Formula; Symmetry; Case; Method; Remark; Result
Si(100)-(2×1), with one H on each dimer atom; -; "band of the scissor of CH2 bonded to two C (mixed with the antisymmetric deformation of CH3 bonded to O; one mode per cell) at the reacting site after the step Si-H* + Si(nPr)(OMe)3 → Si-Si(nPr)(OMe)2* + MeOH, 1.2 nm² cell"; r²SCAN+rVV10; "not checked against measurements; this method's intensities are noisy on Si and Ge, and weak ones by twofold or more; the product may have lower forms"; integrated IR absorption intensity per cell, polarised along the surface normal 0.5 km/mol
LuSi; Cmcm; Lu on Si's site; r2SCAN; -; "defect relaxation volume (96-site supercell) 17.9 Å^3; Bader charge on the Lu antisite 0.07 e"
amorphous InGaZnO4 of low density (5.53 g/cm³); -; "O atom (bonded to 1 In, 1 Ga and 2 Zn; 3.21 Å from the defect) at an O vacancy holding two H (charge +2; as one H on metal and a hydroxyl; the missing O was bonded to 3 In and 1 Ga; nearest metals Ga at 1.9 Å, In at 2.3 Å, In at 2.4 Å, In at 2.6 Å and In at 3.5 Å)"; r2SCAN; "not checked against measurements; a learned potential made the glass; includes a lasting rearrangement of the glass; without the cell's charged background, about 0.2 eV higher per unit of positive charge; with the core hole its sign may differ"; "initial-state contribution to the O 1s binding energy shift from the average over O atoms in the defect-free film 0.77 eV; initial-state chemical shift of the O 1s XPS binding energy from the same atom's defect-free value 0.28 eV"
Si-H bond cleavage in Si(GeH3)(SiH3)2-H (SiGe cluster model) by aqueous OH⁻; -; associative pathway, 3 additional explicit waters, etchant concentration 1 mol/L; PBE0-D3(BJ)/SMD//B3LYP-D4; this method missed its lab check; "activation free energy at 25 °C (largest rise from the reactants or any earlier minimum) 79.7 kJ mol⁻¹; log10(k_Eyring/s⁻¹) per bond at 25 °C with 1 mol/L etchant -1.2"
restructured a-Si3N4 with NH2 and NH; -; recoil ejection of Si(NH2) from the surface, center-of-mass impulse on Si(NH2) along the outward normal, with its Si atom 2.25 Å below the highest atom and 3 Si-N bonds to the substrate, cell area 1.16 nm², T = 0 K; r2SCAN; a learned potential made the glass; "mean length of its Si-N bonds to the surface (before the kick) 1.73 Å; Si-N bond length within the group (before the kick) 1.69 Å; mean N-H bond length within the group (before the kick) 1.01 Å; sum of Bader charges over the group's atoms prior to recoil 2.31 e; pre-kick Bader charge of the kicked Si 3.06 e; average Bader charge on the bonded N neighbours prior to recoil -2.09 e"
amorphous In-Ga-Zn oxide (In:Ga:Zn = 2:1:1); -; H on metal at interstitial H (charge -1); HSE06 on r²SCAN geometries; "such values missed their lab check, which had only other elements; a learned potential made the glass; some sites include a lasting rearrangement of the glass; most sites probably have a lower form"; "size of the quadrupole coupling C_Q of ²H (mean over the 5 sites where it's bonded to 1 In and 1 Ga) 0.053 MHz; size of the quadrupole coupling C_Q of ²H (mean over the 5 sites where it's bonded to 1 In and 1 Zn) 0.060 MHz"
the reaction CHNH* → CNH* + H* on Al/Ni-terminated NiAl(110); -; -; harmonic transition-state theory on rev-vdW-DF2; this method missed its lab check on barriers; "base-10 logarithm of the forward reaction rate constant in s⁻¹ at 200 °C 3.9; base-10 logarithm of the forward reaction rate constant in s⁻¹ at 300 °C 5.6; base-10 logarithm of the forward reaction rate constant in s⁻¹ at 400 °C 6.7; log10 of the reverse reaction rate per site in s⁻¹ at unit coverages and 300 °C 6.4"
hafnium monosilicide (HfSi); Pnma; Hf randomly substituted for Si, 6.2 defects per 100 lattice sites, i.e. 12% of the Si sublattice; r²SCAN on PBEsol geometries; -; DOS at EF 0.45 states/(eV atom)